| compound | space group | case | functional | conduction-band effective mass [m_0] |
|---|---|---|---|---|
| In5AlP6 | P-4m2 | under 6 GPa | DFT (PBEsol) | 0.31 |
| SnHf3O8 | P3m1 | (10-10) plane strained biaxially by -1% | DFT (PBEsol) | 1.17 |